DFT results

- NH3 on an unpassivated Si(100) wafer surface, p(2×2) with buckled dimers, molecularly adsorbed at 0.85 per nm²: r²SCAN+rVV10 net Bader charge on the adsorbate 0.02 e, vacuum level shift on adsorption -0.84 eV